Simulation summary

Crystal & Case & Functional & Remark & Result \\
\hline
uncovered (110) face of tungsten & O atom (in C3NiO3; bonded to C) of the adsorbed product of the step Ni(CO)4 → Ni(CO)3* + CO*, surface coverage 0.88 nm⁻² & r2SCAN+rVV10 & the product may have lower forms & interatomic distance between bonded O and C atoms 1.14 Å; vertical offset Δz from the highest non-H atom of the pre-adsorption surface 4.7 Å \\
Ir(111), with a quarter layer of O in fcc hollows (2×2) & surface O atom (bonded to C of the adsorbate; 2.3 Å above the adsorbate-free surface's top heavy atom) beside reacted Cr(CO)6 (split into C4CrO4 (on Ir), CO2 (with O from the slab, with no bond to the surface) and CO (on Ir)), coverage 0.98 per nm² & r2SCAN+rVV10 & other products may be lower & surface–adsorbate O–C bond length 1.16 Å \\